reaction Ir(cod)(Cp)* → Ir(Cp)* + cod* on Ir(111) precovered with 7.4 O per nm², 1.61 nm² cell, cod: 1,5-cyclooctadiene by r²SCAN+rVV10//rev-vdW-DF2 (remark: the same calculation in rev-vdW-DF2 missed its lab check on clean surfaces' barriers; any barrier to entering the layer is left out; DFT didn't follow the whole path) → energy of the transition state relative to the gas-phase reactant -0.27 eV